DFT (r2SCAN) predicts that YZn2Ga2 [P4/nmm] has a formation energy of -0.51 eV/atom.

hybrid DFT (HSE06) gives trigonal BaMgPH [#156] a formation energy of -0.90 eV/atom.